Crystal & Space group & System & Method & Calculated band gap [eV] \\
\hline
MgHgZn$_2$Se$_4$ & P-4m2 & -4.5% (001) biaxial strain, out-of-plane dimension fixed & DFT-HSE06 & 1.90 \\